{"formula": "monoclinic HfO₂", "sg": "P2₁/c", "case": "Cu-La pair (Cuᵢ–La_Hf), +1 charge state, S = 1/2, symmetry close to C1", "xc": "DD-PBE0 on HSE06 geometries", "combined contribution of all copper atoms to the net spin magnetisation [electrons]": 0.62, "combined contribution of all hafnium atoms to the net spin magnetisation [electrons]": -0.01, "combined contribution of all lanthanum atoms to the net spin magnetisation [electrons]": 0.00, "combined contribution of all oxygen atoms to the net spin magnetisation [electrons]": 0.39}